{"compound": "LiAgTa2O6", "space_group": "R3", "method": "SevenNet-0+D3(BJ) (machine-learned potential)", "formation energy [eV/atom]": -2.39}